When monoclinic BaPbLa2Ga2O8 (301) in P21 is calculated with r²SCAN, the surface energy is 1.0 J/m^2.

When rhombohedral BeAl10O16 in R3m (temperature: 300, grain: 20) is calculated with HSE06, the lattice part of the thermal conductivity parallel to c at 300 K (Boltzmann transport theory, HSE06 hybrid DFT) is 16.98 W m-1 K-1.

We ran G0W0@r²SCAN, with spin-orbit coupling where it matters, averaged at 300 K, over all directions on hexagonal YTa3O6 in P-62m (start: r²SCAN, carriers: both) and found that its average electron effective mass (G0W0) is 1.34 m_0 and its G₀W₀ mean hole effective mass m_h* is 0.75 m_0.

When tetragonal Ca2LaY5Te8 in P4/mmm is calculated with r²SCAN+rVV10, the shear elastic modulus is 31 GPa and the tensile modulus is 79 GPa.

When monoclinic GeSi7As6 in C2/m is calculated with r²SCAN0, the formation energy per atom is -0.1 eV/atom.

When LuInN2 in R-3m is calculated with r²SCAN+rVV10, the crystallographic density D_x is 10.20 g/cc, the decomposition energy ΔE_d (compound minus competing phases) is 77 meV atom⁻¹ and the atomisation energy per atom is 5.25 eV/atom.

We ran r²SCAN+U with independent particles and r²SCAN+U's gap, where absorption reaches 1 per μm on orthorhombic titanium(III) oxide in Immm (gap: own, wavelength: 390, thickness: 30) (remark: 0.52 eV above the gap) and found that its optical absorption edge taken at α = 1 μm⁻¹ is 1.24 eV.

As measured, Sc2O3 (phase not stated) has a static permittivity of 14 (single crystal, 298 K, 50 Hz to 50 kHz). When orthorhombic scandium oxide in Amm2 is calculated with r²SCAN, the ε_s is 12.

We ran a learned potential, on a structure that the potential relaxed and DFT didn't on Pd7Ga2O10 in C2/m and found that its volume after relaxation with a machine-learning interatomic potential instead of DFT is 12.09 A^3/atom, its energy of formation ΔE_f from a machine-learned interatomic potential at the geometry optimized with that potential rather than DFT is -0.990 eV/atom and its machine-learned force field energy above the hull of competing phases (MLFF-optimised geometry, not optimised by DFT) is 44 meV atom⁻¹.

Experiment gives CaO (Fm-3m) a mean surface energy of 1.3 J/m². We ran r²SCAN on hexagonal calcium oxide (10-10) in P63/mmc and found that its surface energy is 1.1 J/m^2.

We ran r²SCAN on Ca4DyO5 in P63/mmc and found that its formation energy per atom is -3.2 eV/atom.

When BaPbHfTiS6 in P21/m is calculated with r²SCAN, the volume per atom is 23 A^3/atom.

We ran r²SCAN+rVV10 on monoclinic Ge5P12Te5 (001) in Pm and found that its surface energy is 0.2 J/m^2.

We ran r²SCAN on triclinic Lu4Ti3O12 in P1 and found that its B_0 is 155 GPa.

We ran a learned potential, quasi-harmonic to first order, on a structure that the potential relaxed and DFT didn't on orthorhombic ZrReCo in Imma and found that its MLIP-predicted c-axis CTE at 300 K is 3.0 ppm/°C.

When monoclinic Al2Ge2O7 in C2/c is calculated with Boltzmann equation in the hybrid HSE06, the relative coherence contribution to the lattice thermal conductivity at 300 K (BTE, HSE06) is 4.38 %, the ratio of κ_L along the most conductive direction to that along the least conductive at 300 K (Boltzmann transport, HSE06) is 1.09, the lattice contribution to the thermal conductivity at 300 K, minimized over direction (Boltzmann equation, HSE06 hybrid functional) is 12.42 W m-1 K-1, the avg. phonon linewidth/frequency (300 K, BTE, HSE06) is 1.22 % and the directionally averaged HSE06 κ_L at 300 K is 13.1 W m-1 K-1.